With harmonic transition-state theory on RPBE//rev-vdW-DF2, we obtain for the reaction Ta(N(CH3)2)4(NH)* → Ta(N(CH3)2)4* + NH* on N-terminated ε-TaN(10-11) (remark: no saddle was found on the path) a log10 of the forward rate constant in s⁻¹ at 200 °C of 8.5, a log10 of the forward rate constant in s⁻¹ at 300 °C of 9.3, a log10 of the forward rate constant in s⁻¹ at 400 °C of 9.9 and a log10 kb (s⁻¹ per site, unit coverages) at 300 °C of 5.0.